Within DFT-PBEsol, MgScCuSn (F-43m, No. 216) is found to have a ΔHf of -0.30 eV atom⁻¹.
WPt (Amm2) was studied in MACE-MPA-0 (machine-learned potential), where its ΔHf equals -0.18 eV atom⁻¹.
Within DFT (r2SCAN), ScVB4 (P6/mmm, No. 191) is found to have a bulk modulus K of 239 GPa.
Within DFT (r2SCAN), Mn3ZnS2Te2 (Pm, No. 6) ([001]–[010] shear strain: +2.4%) (remark: doubtful: the differences between the cells may be largely numerical noise or rounding) is found to have a Γ-point frequency of the computational cell's topmost phonon branch of 314.3 cm^-1.
CsRbLi4BiSb (Pmm2) (at 8 GPa) was studied in vdW-DF2, where its lowest q = 0 optical phonon frequency ν_opt (minus sign if imaginary) equals 52.30 cm^-1.
Within SCAN+rVV10, In3P2As (P-4m2) is found to have an electron effective mass m* of 0.04 m_e.
Within DFT-PBEsol, α-PbO2-type stannic oxide (Pbcn, No. 60) ([010]–[100] shear strain: +5.4%) (remark: doubtful) is found to have a mean electronic dielectric constant ε∞ of 4.862 and a mean long-wavelength refractive index of 2.205. Experiment gives unstrained SnO2 (P42/mnm) an electronic permittivity of 4.1 (approximate value). Experiment gives unstrained SnO2 (tetragonal, P42/mnm) a refractive index of 1.997 (293 K).
Ca2CuO2Br (R-3m) was studied in DFT-PBEsol (remark: without LO-TO splitting), where its highest optical phonon frequency at Γ equals 642 cm^-1.